Calculated properties

crystal & method & remark & density ρ [g/cm3] & average atomic coordination & mean nearest-neighbour bond distance [Å] & formation energy E_f [eV per atom] \\
\hline
amorphous Fe76B12Ti7Hf5 & r2SCAN & a learned potential made the glass & 7.836 & 12.3 & 2.572 & 0.00713 \\